Simulation summary

Task: estimate the r²SCAN result for tetragonal Mn2CrIr2CuGa2 (P-4m2, tetragonal) (remark: doubtful: it includes the strain energy of another functional's geometry).
Answer: energy of formation -0.26 eV/atom

Q: What does r²SCAN give for La2Cr2CSi2 (I4/mmm)?
A: The energy of formation is -0.39 eV/atom.

Task: estimate the HSE result for trigonal MgCdTe2 (P-3m1, trigonal).
Answer: volume 27.3 Å³/atom

Q: What does PET-OMat-S (machine-learned potential) give for monoclinic PtMo2Si2 (C2/m, monoclinic)?
A: The bulk modulus is 207 GPa.

Q: What does evGW@r²SCAN give for CuGaP2Se6 (P-31c) (on the lattice of AgGaP2Se6)?
A: The calculated smallest direct gap is 1.199 eV.

Task: estimate the r²SCAN result for monoclinic BaSrCaLaTe4 (P2/m, monoclinic).
Answer: volume 36.6 Å³/atom

Q: What does HSE give for orthorhombic MnAu5 (Cmmm, orthorhombic)?
A: The density of states within about 0.2 eV of the Fermi level is 0.274 states/eV per atom, the spin polarisation near the Fermi level is -13.85 % and the largest spin moment on one atom is 4.614 μB.

Task: estimate the HSE result for tetragonal Ca2Sr2SiGe (P-4m2, tetragonal) (at p = 3 GPa).
Answer: lattice constant a 5.121 Å, lattice constant c 7.234 Å, density 3.117 g/cm³, mean distance to the nearest neighbour 3.133 Å, shortest distance from Ca to its first shell of neighbours 3.131 Å and longest distance from Ca to its first shell of neighbours 3.139 Å

Task: estimate the MACE-MPA-0 (machine-learned potential) result for monoclinic TaV3Co4Ge4 (Pm, monoclinic).
Answer: volume 13.3 Å³/atom

Task: estimate the rev-vdW-DF2 result for rhombohedral CoAgSn6 (R-3, rhombohedral).
Answer: density of states within about 0.2 eV of the Fermi level 0.494 states/eV per atom

Task: estimate the HSE result for rhombohedral KClF6 (R-3m, rhombohedral).
Answer: energy of formation -1.07 eV/atom

Q: What does r²SCAN+SOC give for tetragonal HfPd2In (P4/mmm, tetragonal) (-0.75% [100] uniaxial strain)?
A: The density of states within about 0.2 eV of the Fermi level is 0.458 states/eV per atom, the mean Fermi velocity is 4.407 10⁵ m/s, the energy relative to the unstrained cell is 0.289 meV/atom and the uniaxial stress, positive in tension is -0.615 GPa.